First-principles data

Within DFT (PBE), a two-dimensional structure of V2O5 (uniaxial ε = +2.4% along the shortest lattice translation) is found to have a resulting in-plane strain in the transverse direction of -1.792 %. Within DFT (LDA), AuGaPAs [R3m] is found to have a formation energy from the elements of 0.05 eV atom⁻¹. Sr2HfMnO6 [P4/mmm] (input space group Pmmm, No. 47) was studied in DFT (PBEsol), where its theoretical E_g equals 0.00 eV. TiMoRu2 [P4/mmm] (on the lattice of TiTaRu2) was studied in MS2, where its mean density of states in a window of roughly ±0.2 eV centred on E_F equals 0.802 states/eV per atom and its average band velocity magnitude at E_F equals 3.524 10⁵ m/s. When BaMnO3 (hexagonal, P63/mmc) is measured, the ordered moment is 3 μB (for Mn, 1.8 K). Within DFT (PBEsol), BaMnO3 [P6_3mc] (remark: not the ground state) is found to have a highest spin moment of any atom of 2.688 μB and a total-energy difference E − E_P63cm of 2.290 meV atom⁻¹. KMgSb [P4/nmm] (ε_biax = -1.5% in the (001) plane) was studied in PW91, where its theoretical E_g equals 1.45 eV. B2AlP2Sb [P3m1] was studied in revPBE, where its direction-averaged hole mass m_h (harmonic mean) equals 0.281 mₑ. Within PBE+D3(BJ), ZrSnS4 [P2/m] (-1% uniaxial strain parallel to [001]) is found to have a strain energy of 0.559 meV atom⁻¹ and an axial stress under uniaxial loading (tensile positive) of -0.836 GPa. ZnZrH6 [R-3m] (at 20 GPa) was studied in vdW-DF2 (remark: doubtful), where its mean density of states in a window of roughly ±0.2 eV centred on E_F equals 0.029 states/eV per atom. Within DFT (PBEsol), Y2ZrO5 [Pnma] (+2% uniaxial strain along [001]) is found to have an electron effective mass of 0.56 mₑ. Within HSE06@PBE, WGePbO6 [P2] is found to have a theoretical E_g^dir of 5.209 eV. Within DFT (PBEsol), Al2AsP [R3m] is found to have a second-order elastic constant C13 of 42.40 GPa, a second-order elastic constant C33 of 152.7 GPa and a second-order elastic constant C44 of 37.25 GPa.